Calculated properties

[DFT (r2SCAN)] AuZr3C2 (#194): colour CIELAB (L*) = 73, colour CIELAB (a*) = 2, colour CIELAB (b*) = 1, colour CIELAB (C*) = 2
[r2SCAN+rVV10 shifted to the HSE06 gap] ZrNaCs2Cl6 (#225): direct absorption at 589 nm = 0.00 per μm, efficiency of an ideal solar cell 0.5 μm thick by direct absorption = 6.9 %
[r2SCAN+rVV10 shifted to the HSE06 gap] MoW2Te4Se2 (#156): refractive index at long wavelengths = 3.75, electronic permittivity = 14.0, refractive index at 589 nm = 4.49, birefringence at long wavelengths = 0.817, birefringence at 589 nm = 1.139, onset of direct absorption at 1 per μm = 1.36 eV
[hybrid DFT (HSE06)] Li2RbSbI6 (#148): calculated band gap = 3.3 eV
[r2SCAN+rVV10] C8H8DyNO9 (#2): hole mass (at 2° from a) = 6.9 m_e, hole mass (at 11° from b) = 37 m_e
[DFT (r2SCAN)] HfNbCr (Imma): states at the Fermi level per eV per atom of its element (Hf 5d) = 0.88, states at the Fermi level per eV per atom of its element (Nb 4d) = 0.66, states at the Fermi level per eV per atom of its element (Cr 3d) = 0.65
[DFT (r2SCAN)] Pd2MnTe2 (#72): sizes of spin moments (with spin-orbit coupling, Mn) = 3.95 μB
[DFT (r2SCAN)] GaZn2Ir4Ge (#123): quadrupole coupling size (Ge) = 1.25 MHz, highest NQR line (Ge) = 0.209 MHz